Calculated properties

At the HSE06 level, Ba2SrWO6 [C2/m] shows a cell volume per atom of 16 Å3/atom.
At the r2SCAN level, tetragonal SrSc2S4 [I422] shows a ρ_calc of 2.763 g cm⁻³, a mean distance to the closest neighbouring atom of 2.562 Å, a lattice constant a of 7.480 Å, a lattice constant c of 6.570 Å and an avg. NN distance at the Sc site (4 neighbors) of 2.452 Å.
At the HSE06 level, orthorhombic Ir5Pt [Cmmm] ((001) biaxial strain, ε = -1%) (remark: without LO-TO splitting) shows a maximum zone-center phonon frequency (no LO-TO splitting) of 210 cm^-1.
According to vdW-DF-cx, BaSrCaFeO6 [F-43m] (remark: doubtful: it includes the strain energy of another functional's geometry) has an enthalpy of formation of -2.5 eV per atom.
According to MACE-MPA-0 (machine-learned potential), tetragonal Ni2PtPd [P4/mmm] has a lowest zone-centre optic mode frequency (negative when imaginary) of 120.6 cm^-1.
At the DD-RSH-CAM level, SrZn2Cl4F2 [C2/m] shows a computed energy gap of 7.8 eV.
At the r2SCAN level, ScIrGa2 [Cmcm] (+3% uniaxial strain along [010], other dimensions held) shows a lowest zone-centre optic mode frequency (negative when imaginary) of 65.53 cm^-1.
According to SevenNet-l3i5 (machine-learned potential), monoclinic TiMnAu4 [C2/m] has a cell volume per atom of 17 Å3/atom.
At the r2SCAN level, orthorhombic silicon carbide [Pnnm] shows a first-shell C bond distance (max.) of 1.610 Å.
According to GAM, monoclinic gallium antimonate [P21/c] has a mean clamped-ion dielectric constant of 4.215 and a mean long-wavelength refractive index of 2.053.
According to BEEF-vdW, orthorhombic CsRbAu2F8 [Imm2] has a cell volume per atom of 21 Å3/atom.
According to MACE-MPA-0 (machine-learned potential), tetragonal Al4AsSb3 [I-42m] has a lowest zone-centre optic mode frequency (negative when imaginary) of 72.12 cm^-1.